First-principles data

formula & system & method & remark & long-range diffusion barrier relative to the most stable site, q = +1 [eV] \\
\hline
H at an interstitial site in amorphous In-Ga-Sn oxide (In:Ga:Sn = 4:1:1 at. ratio) & sample #3, 155 atoms & HSE06 (relaxed in HSE06) & a learned potential made the glass; the activation energy is too high, to judge by measurements on In-Ga-Zn oxides; the highest saddle's energy is only estimated & 1.32 \\
H_i defect in amorphous In-Sn oxide, cation ratio In:Sn = 9:1 & sample #2, 153 atoms & HSE06 (relaxed in HSE06) & a learned potential made the glass; the activation energy is too high, to judge by measurements on In-Ga-Zn oxides & 1.10 \\